First-principles data

At the B3LYP-D4/C-PCM level, the first intermediate in the aqueous cleavage of the B-O bond of B(OH)2-OSi(OH)3 (a cluster model of borosilicate glass) by acid hydrolysis with H3O⁺ (6 further explicit waters, etchant at 1 mol/L, associative path; at this point: adduct) shows a B-O distance (bond to the leaving group) of 1.433 Å.
According to B3LYP-D4/C-PCM, the second transition state in the aqueous cleavage of the B-O bond of B(OH)2-OSi(OH)3 (a cluster model of borosilicate glass) by F⁻ (4 further explicit waters, etchant at 1 mol/L, associative path; at this point: B-O breaks) has a B-O distance (bond to the leaving group) of 2.231 Å and a magnitude of the imaginary frequency of 140 cm-1.